Simulation summary

a free-standing (111) film of 3 cation layers cut from cubic (Fm-3m) HfO2, bare, held to its symmetry / HSE06 on r2SCAN+rVV10 geometries (remark: not checked against measurements; keeps its phase only while its symmetry is held; the k-mesh can miss a band edge) / mean IE of the two faces 7.89 eV / mean of the top- and bottom-surface EAs 2.11 eV / calculated energy gap (counting any surface states) 5.78 eV